Computed values

Calculations on the junction between β-Ga2O3 and β-Ga1.75Al0.25O3 grown on β-Ga1.75Al0.25O3(−201) with a dielectric-dependent hybrid + SOC yield a conduction band offset ΔEc (positive if lower in the first layer) of 0.192 eV, a calculated Eg(first layer) of 5.12 eV and a calculated Eg(second layer) of 5.31 eV.

Calculations on the Ca impurity in Cu at T = 550 K with r²SCAN yield a ΔG_seg (bulk → GB) of -1.34 eV, a most negative segregation energy of -1.51 eV and a misfit volume ΔV of 14.2 Å³.